Simulation summary

Calculations on CsKVF7 (Pmmn) with r2SCAN+U yield a mass that the first step gives off as F2 of 5.3 %.